DFT results

octafluorocyclobutane adsorbed on Ru(0001), with a full layer of H in fcc hollows (adsorbed without dissociation, 0.99/nm²) was studied in r²SCAN+rVV10, where its minimum nonbonded F(ads)···Ru(surf) distance equals 3.53 Å.